Simulation summary

1. amorphous In-Ga-O with In:Ga = 3:1, O atom (of those within 4 Å) whose 1s level changes most at an O vacancy (charge 0): r2SCAN with half a core hole (remark: such values missed their lab check; a learned potential made the glass; some sites may ionize in a larger cell; some sites aren't minima in HSE06; some sites include a lasting rearrangement of the glass) O K-edge absorption centroid (528–548 eV, 1 eV broadening, calibrated to the measured ZnO peak, maximum over 28 sites) 539.35 eV, 1σ spread of the O K-edge absorption centroid over 28 sites 0.44 eV, mean O K-edge absorption centroid energy of the 10 O atoms bonded to 2 In and 1 Ga (window 528–548 eV, broadening 1 eV, energy scale calibrated to the measured peak of ZnO) 538.50 eV, mean O K-edge absorption centroid energy of the 3 O atoms bonded to 2 In and 2 Ga (window 528–548 eV, broadening 1 eV, energy scale calibrated to the measured peak of ZnO) 538.70 eV, mean O K-edge absorption centroid energy of the 3 O atoms bonded to 3 In and 1 Ga (window 528–548 eV, broadening 1 eV, energy scale calibrated to the measured peak of ZnO) 538.21 eV
2. AlNi [Pm3̄m], randomly distributed Ar_Al substitutional defects, 2.8 defects per 100 lattice sites, i.e. 6% of the Al sublattice, static lattice, directionally averaged: r2SCAN + Kubo-Greenwood on PBEsol geometries (remark: many defects may have changed form on relaxing) ρ0 31.6 μΩ-cm, concentration-normalised residual resistivity of the defects 11 μΩ cm per % of sites